Computed values

Compound  Space group  System  Method  Result
Nb5WV4  P4/mmm  -  PET-OMat-S (machine-learned potential)  formation energy per atom 0.05 eV atom⁻¹
Ca1 La2 O6 Rh1  R-3  -1.5% biaxial strain in the (0001) plane  OFR2  total magnetic moment per atom 0.10 μB per atom